Computed values

the reaction H2O* + O* → 2 OH* on Ru(0001) precovered with 11.8 O per nm², 1.02 nm² cell by r2SCAN+rVV10//rev-vdW-DF2 (remark: the same calculation in rev-vdW-DF2 missed its lab check on clean surfaces' barriers; the layer rearranges into a higher form than its reference, and a lower one may exist) -> activation energy relative to the separately adsorbed reactants 0.71 eV
Nb at the Σ9 (114)[1-10] symmetric tilt grain boundary in bcc Mo, substituting on the most compressed Mo site, one solute atom per 0.84 nm² by r²SCAN (remark: this method missed its lab check) -> E$_{seg}$ relative to a substitutional site in bulk Mo (negative if bound) 0.54 eV
(-111)-oriented monoclinic ZrO$_{2}$ after surface hydroxylation (4.5 × 10¹⁴ OH/cm² in bridging sites), B atom (in B2H6; bonded to 3 H, and to O of the surface) of reacted B2H6 (rearranged), coverage 0.75 per nm² by PBEsol ΔSCF on r2SCAN+rVV10 geometries (remark: its lab check passed, but had no case like this; other products may be lower) -> B 1s core-level binding energy (CLBE, from the surface's pre-adsorption vacuum level, aligned to one measured peak) 195.30 eV
monoclinic HfO$_{2}$ [P2$_{1}$/c, No. 14], Ti$_{\mathrm{Hf}}$, charge +1, spin 1/2, about C1 symmetry, nucleus: Hf with 7 O at 2.03 to 2.23 Å, 2.23 Å from the atom with the most spin by HSE06 -> spin density integrated over the atom's Voronoi cell -0.010 electrons, spin-up minus spin-down p occupation in the atom's PAW sphere -0.001 electrons, d-projected spin magnetization within the atom's PAW sphere -0.010 electrons
alpha-quartz SiO$_{2}$, Mg$_{\mathrm{Si}}$–N$_{\mathrm{O}}$, charge +2, spin 1/2, about C1 symmetry, nucleus: Mg with 4 O at 1.82 to 2.14 Å, part of the defect, 2.88 Å from the atom with the most spin by r2SCAN on HSE06 geometries -> spin density integrated over the atom's Voronoi cell 0.005 electrons
amorphous phase of InGaZnO$_{4}$ (270 K/ps quench), Ga atom (bonded to 5 O; 2.47 Å from the defect) at interstitial H (charge -1; as a hydroxyl; nearest metals Ga at 2.5 Å, Ga at 2.6 Å, Zn at 2.6 Å, Ga at 2.8 Å and Zn at 2.9 Å) by LAK on r2SCAN geometries (remark: such values missed their lab check; a learned potential made the glass; it may ionize in a larger cell; metals trap two of the electrons, and in HSE06 such forms are almost never as stable as charge +1) -> ⁷¹Ga C_Q -15.8 MHz
SiC [F-43m, No. 216], vacant C site at the C-core Lomer edge dislocation, Burgers vector 1/2⟨110⟩, line along ⟨110⟩, glide plane (001), core structure: 5/7 ring, one defect per 12.3 Å of line by r²SCAN (remark: not checked against measurements; the crystal between the cell's cores is strongly sheared) -> Fermi level above the bulk VBM at which the defect at the core changes between charge states +2 and +1 0.98 eV, Fermi level above the bulk VBM at which the defect at the core changes between charge states +1 and 0 1.03 eV, bulk defect level (+2/+1) above E$_{v}$ 1.31 eV, bulk defect level (+1/0) above E$_{v}$ 1.53 eV
AlN in the flat-layer P6_3/mmc-type hexagonal structure (planarity imposed), with Mg on 12.5% and Si on 12.5% of cation sites, stress-free, one quasi-random Al36Mg6Si6N48 cell by LDA (remark: not checked against measurements) -> relative energy (wurtzite phase = 0) 179.8 meV per formula unit
δ-ZnCl2(100), reaction Zn(C2H5)* + Cl* + C2H6(g) → Zn(C2H5)2* + HCl(g) at a top Zn atom (originally bonded to 4 Cl), 1.82 nm² cell by r2SCAN+rVV10 (remark: not checked against measurements; a state may be metastable) -> energy change on ligand uptake 2.22 eV
ZrO$_{2}$:(La,Ta) in the polar Pca2₁ phase, on 3.12% and 3.12% of cation sites respectively, stress-free, one quasi-random Zr30LaTaO64 cell by r2SCAN+rVV10 -> average Bader charge of La 2.15 e, average Bader charge of Zr 2.69 e, average Bader charge of Ta 3.03 e, average Bader charge of O -1.34 e
amorphous mixed oxide of indium, gallium and zinc in the atomic proportions 5:1:3, Zn atom (bonded to 4 O at 1.90 to 2.02 Å), defect-free, quenched sample 3 by LAK on r2SCAN geometries (remark: such values missed their lab check; a learned potential made the glass) -> electric quadrupole interaction constant C_Q(⁶⁷Zn) 22.8 MHz
gas-phase reaction Sn(NEtMe)4 + H2S → Sn(NEtMe)3(SH) + HNEtMe by PBE0-D3(BJ) (remark: not checked against measurements; the reactants first form a complex; the barrier from the reactants' complex may be much higher) -> one-step enthalpic barrier at 298 K, measured from the isolated reactants -19.7 kJ/mol, entropy of activation at 298 K and 1 bar (elementary step, from separated reactants) -158 J/(mol K)